First-principles data

Calculations on orthorhombic iron tetraboride (001) (9.0 Å thick film) with DFT-PBEsol yield an E_vac − E_F of 5.42 eV.

Calculations on a nanosheet of CdI2-type silicon(IV) sulfide (3-layer) with HISS yield an ionization potential of 7.41 eV.

With PBEsol+D3(BJ), we obtain for RbCuCl3 (space group I4/mcm) (remark: doubtful: it includes the strain energy of another functional's geometry) a formation energy from the elements of -1.26 eV/atom.

With PBEsol+D3, we obtain for Te-site Se (SeTe) in ZnRb₂Te₂ (space group Ibam) (1 out of 12) (remark: doubtful: it includes the strain energy of another functional's geometry) a ΔE_sub of -0.54 eV.

Calculations on Pd-site Au (AuPd) in PdRhFe₂ (space group P4/mmm) (1 out of 8) with HSEsol yield a N(E) within ~0.4 eV of E_F of 0.363 states/eV per atom, a net spin magnetic moment per cell of 0.000 μ_B and a largest atomic spin magnetic moment of 3.631 μ_B.

With DFT-HSE06, we obtain for ZnCrTi₂ (110) (space group P4/mmm) (4.3 Å thick film) an E_vac − E_F of 4.15 eV.

Calculations on AgCeAs₂ (100) (space group P4/nmm) (6.1 Å thick film) with PBEsol+SOC yield a specific surface energy of 1.35 J/m^2.

With DFT-HSE06, we obtain for iron(II) diphosphate (010) (space group P2₁/c) (9.8 Å thick film) an ionization potential of 6.14 eV.

Calculations on VBr₂I (space group Cmcm) with r2SCAN+D3(BJ) yield a N(E) within ~0.4 eV of E_F of 0.403 states/eV per atom, a spin polarization near E_F of 98.81 % and a largest atomic spin magnetic moment of 1.953 μ_B.

With DFT-r2SCAN, we obtain for the (100) surface of Mg5Se4Te (space group I-4m2) (6.4 Å film) an ionization potential of 5.61 eV.

With HISS, we obtain for AlInSe₂ (100) (space group P1̄) (14.8 Å thick film) a theoretical lowest direct bandgap of 1.909 eV.

Calculations on a neutral Sc interstitial (Scᵢ) in Mn₂Sc₂CSi₂ (space group I4/mmm) (35-atom simulation cell) with PBEsol+DMFT yield a largest screened d-shell local moment in the paramagnetic phase of 0.585 μ_B and a maximum equal-time d-shell moment of 1.959 μ_B.

Calculations on the (110) surface of BaSr2Ca3 (space group P4/mmm) (13.0 Å film) with DFT-PBEsol (remark: doubtful: the cells may differ in a second way, such as a distortion that only some of them made, so their differences needn't come from the stated change) yield a specific surface energy of 0.43 J/m^2.

With DFT-r2SCAN, we obtain for In₄NP₃ (112̄0) (space group P3m1) (6.0 Å thick film) an E_vac − E_CBM of 4.32 eV.

With HSE06+D3, we obtain for a sheet of H3OBr (space group R3m) (2 layers) (remark: doubtful) an ionization potential of 8.48 eV.

Calculations on a neutral vacancy on the Ti sublattice (VTi) in InRh₄TiMg₂ (space group P4/mmm) (32-atom simulation cell) with DFT-PBEsol yield a N(E) within ~0.4 eV of E_F of 0.415 states/eV per atom.